DFT results

When Al<sub>2</sub>Ga<sub>2</sub>YLa (P-3m1) is calculated with PET-MAD-S 1.6 (machine-learned potential), the isotropic shear modulus μ (Hill approximation) is 44.98 GPa, the modulus of elasticity (Hill average) is 111.0 GPa, the elastic constant C<sub>11</sub> is 140.3 GPa, the elastic constant C<sub>12</sub> is 35.10 GPa, the elastic constant C<sub>13</sub> is 48.79 GPa and the elastic constant C<sub>33</sub> is 88.87 GPa.
When Cu<sub>4</sub>BaP<sub>2</sub> (C2/m) is calculated with LDA, the density of electronic states g(E) within roughly 0.2 eV on either side of the Fermi level is 0.366 states/eV per atom.
When a slab model of the (110) surface of ordered Sr<sub>1.5</sub>Ca<sub>0.5</sub>Zn (roughly 8 angstroms thick) is calculated with r2SCAN, the work function Φ is 2.73 eV.
When a neutral Te monovacancy (V<sub>Te</sub>) (site 3 of 4) in a sheet of rhenium ditelluride (supercell size: 36 atoms) is calculated with HISS (remark: doubtful), the electron affinity is 3.71 eV.
When AuPt (P4/nmm) is calculated with r2SCAN, the volume is 16.4 A^3/atom.
When the (11-20) surface plane of Hg<sub>3</sub>S<sub>2</sub>Se (P3m1) (film thickness 6.3 Å) is calculated with rMS-RPBEl, the valence band maximum below the vacuum level is 5.36 eV.
We ran HSE06 on Hf substituting for Ti (site 1 of 2) in Ti3V2CrC6 (C2/m) (1 in 6) (remark: doubtful: the cell isn't fully relaxed) and found that its energy of substitution is -1.31 eV.
When Fe2Co2Al (R-3m) is calculated with r2SCAN, the total magnetic moment per atom is 1.64 Bohr magnetons per atom.